We ran DFT (PBEsol) on titanium substituting for aluminum at the Σ5 (310)[001] symmetric tilt grain boundary in θ-CuAl2 (one solute atom per 0.91 nm²) (remark: not checked against measurements) and found that its segregation energy from a substitutional site in bulk CuAl2 (negative if bound) (most stable site) is -0.44 eV.